First-principles data

According to r2SCAN+rVV10, orthorhombic Te6O11Cl2 (Cmcm) has a field gradient Vzz (Cl) of -4.97 ×10²¹ V/m², a field gradient's asymmetry (Cl) of 0.28, a quadrupole coupling size (Cl) of 9.83 MHz and a highest NQR line (Cl) of 4.98 MHz.